clean monoclinic ZrO₂(001) surface, surface Zr atom (bonded to 6 O, and to Cl of the adsorbate; 1.1 Å below the adsorbate-free surface's top heavy atom) beside reacted SiMe3Cl (split into C3H9Si (on O) and Cl (on Zr)), at a coverage of 0.93/nm²; r2SCAN ΔSCF on r2SCAN+rVV10 geometries (remark: its lab check passed, but had no case like this; the surface is metastable, as it has a lower form; its calibration, in a metal, may not carry over; other products may be lower; less sure for a transition metal in a compound); Zr 3d5/2 core-level binding energy (CLBE, from the surface's pre-adsorption vacuum level, aligned to one measured peak): 187.11 eV